Compound, Space group, Case, Functional, Surface energy σ [J m⁻²]
BaYCuSe3, Cmcm, (010) surface, DFT-r2SCAN, 0.6
Au9Ge2O11N, "P1, #1", (1 0 -1) face, DFT-r2SCAN, 0.3